Crystal	Space group	System	Theory	Remark	Result
wurtzite Ga0.75Sc0.25N with La on 12.5% of the cation sites	-	stress-free, one quasi-random Ga30Sc12La6N48 cell	DFT-PBEsol	not checked against measurements	lattice parameter a 3.381 Å; c-axis lattice parameter 5.260 Å
gaseous NiHF	-	name: fluorohydridonickel	r2SCAN-D4//ωB97X-D3(BJ)	not checked against measurements	ionization energy (adiabatic, cation rearranged) 8.73 eV; vertical electron affinity 1.87 eV; EA_ad 1.94 eV; negative-ion vertical detachment energy 2.09 eV
Y vacancy on Al/Y-terminated C15 Al2Y(110)	-	ideal bulk truncation, energetically most favorable termination	RPBE	the same calculation in r2SCAN missed its lab check on pure metals' adatoms; this ideal face wouldn't be stable in equilibrium	E$_{m∥}$, migration barrier in the [-110] direction 0.72 eV; diffusion activation energy Q = E$_{f}$ + E$_{m}$ along [-110], stoichiometric crystal at 300 °C 1.06 eV
amorphous Si3N4 with 4.3 NH2 and 4.3 NH per nm²	-	reaction Mo(MeCp)(CO)2(NO) → Mo(MeCp)(CO)(NO)* + CO (Mo(MeCp)(CO)2(NO) = dicarbonyl(methylcyclopentadienyl)(nitrosyl)molybdenum) at a full inhibitor layer of acetylacetone (enol) (bound by Hacac + NH2* → C5H7O2* + NH3; 3.4 per nm²), less one molecule per cell,, 1.16 nm² cell	optB88-vdW//r2SCAN+rVV10	not checked against measurements; an unconfirmed saddle; its edge-sharing tetrahedra may be unusually reactive; one patch of a glass that a learned potential made; the slab has a lower form	apparent activation energy relative to the separated reactants 1.37 eV; activation barrier relative to the adsorbed state 2.40 eV; change in transition-state energy due to the inhibitor (inhibited − uninhibited, most favorable site on each) 1.10 eV
melt-quenched amorphous InGaZnO$_{4}$ (quench rate 270 K/ps)	-	O atom (bonded to 2 Ga and 1 Zn; to 3 Ga and 1 Zn without the defect; 2.50 Å from the defect) at an O vacancy (charge 0; the missing O was bonded to 1 In, 1 Ga and 2 Zn; nearest metals In at 1.6 Å, Zn at 1.8 Å, Ga at 2.3 Å, Zn at 2.8 Å and Ga at 3.4 Å)	LAK on r2SCAN geometries	such values missed their lab check; a learned potential made the glass	C_Q(¹⁷O) 3.20 MHz
Al(CH$_{3}$)$_{3}$F* + MoF$_{4}$* → Al(CH$_{3}$)$_{2}$F* + Mo(CH$_{3}$)F$_{4}$* on Mo(110)	-	-	harmonic transition-state theory on rev-vdW-DF2	this method missed its lab check on barriers	log10 k$_{fwd}$ (s⁻¹ per site, unit coverages) at 200 °C 1.4; log10 k$_{fwd}$ (s⁻¹ per site, unit coverages) at 300 °C 3.3; log10 k$_{fwd}$ (s⁻¹ per site, unit coverages) at 400 °C 4.7
Sc(CH$_{3}$C(CH$_{2}$)CH$_{3}$)Cl$_{2}$ on Al/Sc-terminated Al$_{3}$Sc(111)	-	-	rev-vdW-DF2	-	shortest interfacial Sc–Al bond, adsorbate Sc to surface Al 2.75 Å; shortest adsorbate-surface Sc-Sc bond length 3.67 Å; shortest interfacial Cl–Sc bond, adsorbate Cl to surface Sc 2.65 Å; d_Sc–C of the adsorbed species 2.46 Å; max. C-C bond length (adsorbate) 1.50 Å; max. Sc-Cl bond length (adsorbate) 2.47 Å
F⁻ formation from gaseous C$_{6}$F$_{14}$ by electron-induced ion-pair dissociation, leaving a rearranged CF$_{3}$CFCF$_{2}$CF$_{2}$CF$_{2}$CF$_{3}$⁺ fragment	-	parent molecule: perfluorohexane	ωB97M-V//ωB97X-D3(BJ)	not checked against measurements	thermochemical threshold E$_{th}$(0 K) 10.88 eV
NbCl$_{5}$-adsorbed hydroxylated α-Al$_{2}$O$_{3}$ (0001) surface, 15.3 bridging OH groups/nm²	-	molecularly adsorbed at 0.73 per nm²	r2SCAN+rVV10	not checked against measurements; a bond of the surface opens	binding energy to the surface (negative if bound) -1.26 eV
gas-phase dissociative electron attachment e⁻ + Si(NMe2)2(OMe) → Si(NMe2)2 + OCH3⁻	-	-	PBE0-D3(BJ)//ωB97X-D3(BJ)	not checked against measurements	thermochemical threshold E$_{th}$(0 K) 1.48 eV
dissociation of adsorbed SiFCH3 into adsorbed SiCH3 and an adsorbed F atom on Ni-terminated δ-Ni2Si(100) (axes b < a < c)	-	-	rev-vdW-DF2	not checked against measurements	reaction energy for separately adsorbed reactants and products 0.35 eV
SiH$_{4}$* decomposition to SiH$_{3}$* and H* on the (111) face of rhodium carrying 1.3 acetylacetonate groups per square nanometer	-	1.57 nm² cell, acac: acetylacetonate	r2SCAN+rVV10//rev-vdW-DF2	the same calculation in rev-vdW-DF2 missed its lab check on clean surfaces' barriers; it may split as it lands; the path may rise further; only an estimate, as no saddle converged; the slab's lower magnetic state isn't used; further bonds break past the saddle	activation barrier relative to the adsorbed reactant 0.00 eV
a-HfO$_{2}$ slab with 6.7 surface OH per nm²	-	reaction Hf(NEtMe)4 → HfC12H32N4(H)* (in which the surface's O-H bond parts, with what it took from the surface in brackets; Hf(NEtMe)4 = tetrakis(ethylmethylamido)hafnium) at a full inhibitor layer of bis(dimethylamino)dimethylsilane (bound by SiMe2(NMe2)2 + H* → SiC4H12N* + C2H7N; 1.7 per nm²), less one molecule per cell,, supercell area 1.19 nm², p$_{gas}$ = 10 Pa	transition-state theory on r2SCAN+rVV10	not checked against measurements; a product has no bond to the surface, and might desorb; crowded by its periodic images; one patch of a glass that a learned potential made; the product can fall back, so it assumes a further step that takes 1 s; with estimated vibrations	log10(r$_{net}$ / s⁻¹) per site at 150 °C, competing reactions neglected -2.9; log10(r$_{net}$ / s⁻¹) per site at 250 °C, competing reactions neglected -5.8; log10(r$_{net}$ / s⁻¹) per site at 350 °C, competing reactions neglected -8.2
diamond cubic Si	Fd-3m	Mn at a substitutional site, overall spin moment 3 μB when the defect charge is 0, 4 μB when it is -1	HSE06 + one-dimensional multiphonon theory	may be a broken-symmetry spin state; from an extrapolated curve; other routes probably dominate; such values missed their lab check badly, and real capture can be far faster	hole capture cross section by direct multiphonon emission at 150 K for the defect in charge state -1 3.6e-24 cm²; hole capture cross section by direct multiphonon emission at 450 K for the defect in charge state -1 1.4e-19 cm²; hole capture coefficient C$_{p}$ at room temperature by direct multiphonon capture, initial charge state -1 4e-14 cm³/s; activation energy of the hole capture cross section near 300 K for charge state -1 0.26 eV
clean (110) facet of W	-	reaction C6H6 → C6H5* + H* (by C-H scission), supercell area of 1.13 nm²	rev-vdW-DF2//r2SCAN+rVV10	r2SCAN+rVV10 missed its lab check on barriers	activation barrier relative to the adsorbed state 0.84 eV; apparent activation energy relative to the separated reactants -1.66 eV
SiClF$_{3}$* on TiSi$_{2}$(131) (C54 phase, Si/Ti termination, cell with a < b < c)	-	-	r2SCAN+rVV10//rev-vdW-DF2	the same calculation in rev-vdW-DF2 missed its lab check on binding energies	harmonic Gibbs free energy of adsorption at 10 Pa and 200 °C 0.49 eV; harmonic Gibbs free energy of adsorption at 10 Pa and 300 °C 0.72 eV; harmonic Gibbs free energy of adsorption at 10 Pa and 400 °C 0.96 eV
initially bare Cu(110), after adsorbing 2.8 F per nm²	-	0.72 nm² cell	RPBE//r2SCAN+rVV10	r2SCAN+rVV10 missed its lab check on level shifts	Φ 5.25 eV; change in work function from the unmodified surface 0.96 eV
the reaction Ru(CH3CH)* → Ru* + CH3CH* on Ru(0001)	-	-	optB88-vdW//rev-vdW-DF2	this method puts whole depositions too far uphill	reaction energy for separately adsorbed reactants and products -0.12 eV
gas-phase dissociative ionization e⁻ + Al(vinyl)Cl2 → AlCl2⁺ + C2H3 + 2 e⁻	-	-	B2GP-PLYP-D3(BJ)//ωB97X-D3(BJ)	not checked against measurements	thermochemical threshold E$_{th}$(0 K) 11.73 eV
F-atom loss on electron ionization of gaseous OsO$_{3}$F (products: OsO$_{3}$⁺ + F + 2 e⁻)	-	-	r2SCAN-D4//ωB97X-D3(BJ)	not checked against measurements	thermochemical threshold E$_{th}$(0 K) 13.99 eV
Co1 Si2	Fm-3m	Ni incorporated on the Co sublattice	DFT-PBEsol	not checked against measurements	relative formation energy of Ni (most stable site = 0) under extreme Co-rich conditions, at which a native defect forms at no energy cost 0.00 eV; relative formation energy of Ni (most stable site = 0) under extreme Si-rich conditions, at which a native defect forms at no energy cost 0.00 eV; formation energy relative to the most stable Ni site, at the midpoint of the chemical potential range 0.00 eV
a-SiO$_{2}$ slab with 4.1 surface OH per nm²	-	reaction C6H15OSi* + H* → C6H16OSi at a full inhibitor layer of butyl(dimethylamino)dimethylsilane (bound by SiMe2(nBu)(NMe2) + H* → SiC6H15* + C2H7N; 2.1 per nm²), supercell area of 1.45 nm²	transition-state theory on ωB97M-V//r2SCAN+rVV10	r2SCAN+rVV10 missed its lab check on layers' densities and losses; a higher saddle may lie on the way; an unconfirmed saddle; one patch of a glass that a learned potential made; the saddle covers only part of the step; the slab has a lower form; with estimated vibrations	log10(r$_{net}$ / s⁻¹) per site at 150 °C, competing reactions neglected -15.8; log10(r$_{net}$ / s⁻¹) per site at 250 °C, competing reactions neglected -9.0; log10(r$_{net}$ / s⁻¹) per site at 350 °C, competing reactions neglected -4.5; log10(r$_{net}$ / s⁻¹) per site at 450 °C, competing reactions neglected -1.4
gas-phase dissociation SiMe3(NCO) → SiMe2(NCO) + CH3	-	-	PBE0-D3(BJ)//ωB97X-D3(BJ)	not checked against measurements	ΔE$_{diss}$(0 K) 3.82 eV
electron-induced dipolar dissociation of gaseous IrCl(PF3)2 into Cl⁻ and Ir(PF3)2⁺	-	-	ωB97M-V//ωB97X-D3(BJ)	not checked against measurements	thermochemical threshold E$_{th}$(0 K) 8.35 eV
amorphous oxide with a metal composition of In:Ga:Zn = 2:3:1	-	Ga atom (bonded to 5 O at 1.86 to 2.13 Å), quenched structure 1, no defects	HSE06 on r2SCAN geometries	such values missed their lab check; a learned potential made the glass	quadrupole interaction constant C_Q of the ⁷¹Ga nucleus -22.1 MHz
amorphous In-Ga-Zn oxide (In:Ga:Zn = 1:3:6)	-	O atom (bonded to 4 Zn; 3.68 Å from the defect) at an O vacancy (charge 0; the missing O was bonded to 1 Ga and 3 Zn; nearest metals Ga at 1.6 Å, Zn at 1.6 Å, Zn at 1.9 Å, Zn at 2.5 Å and Zn at 3.3 Å)	LAK on r2SCAN geometries	such values missed their lab check; a learned potential made the glass	C_Q(¹⁷O) 2.19 MHz
gas-phase dissociative ionization e⁻ + GeMe2Cl2 → GeMeCl2 + CH3⁺ + 2 e⁻	-	-	r2SCAN-D4//ωB97X-D3(BJ)	not checked against measurements	thermochemical threshold E$_{th}$(0 K) 13.23 eV
HfO$_{2}$ in the orthorhombic Pbcn structure with 6.25% Al and 6.25% Nb substitution on the cation sublattice	-	fully relaxed, single Hf$_{28}$Al$_{2}$Nb$_{2}$O$_{64}$ SQS	r2SCAN+rVV10	-	effective coordination number of O 2.9; d$_{mean}$(O), bond length 2.060 Å
wurtzite ZnO with Li on 16.7% of the cation sites and B on 16.7% of the cation sites	-	stress-free, one quasi-random Zn32Li8B8O48 cell, single domain	r2SCAN+rVV10	not checked against measurements	stiffness coefficient C11 163 GPa; stiffness coefficient C12 85 GPa; stiffness coefficient C13 77 GPa; stiffness coefficient C33 151 GPa; stiffness coefficient C44 37 GPa
amorphous BN (sp²-bonded) containing one interstitial Ru atom	-	q = +1, cell-to-cell mean	DFT-r2SCAN	not checked against measurements; the glass is a bond-switching model; an electronic state is unsure; a saddle is unconfirmed	migration energy barrier to a distance of 10 Å, referenced to the lowest site 2.04 eV
gas-phase electron-impact dissociative ionization V(SiH$_{3}$)Cl$_{3}$ + e⁻ → SiH$_{3}$⁺ + VCl$_{3}$ + 2e⁻	-	-	PBE0-D3(BJ)//ωB97X-D3(BJ)	not checked against measurements	thermochemical threshold E$_{th}$(0 K) 9.56 eV
amorphous oxide with a metal composition of In:Ga:Zn = 1:1:4	-	Ga atom (bonded to 4 O; 3.20 Å from the defect) at interstitial H (charge -1; as H on metal; nearest metals Zn at 1.7 Å, In at 1.8 Å, Zn at 2.6 Å, Ga at 3.2 Å and Zn at 3.2 Å)	DFT-r2SCAN	not checked against measurements; a learned potential made the glass; usually not the lowest form at this charge; without the cell's charged background, about 0.2 eV higher per unit of positive charge; with the core hole its sign may differ	initial-state chemical shift of the Ga 1s binding energy from its mean in the defect-free film 0.02 eV; initial-state Ga 1s core-level binding energy shift relative to the same atom in the defect-free structure -0.01 eV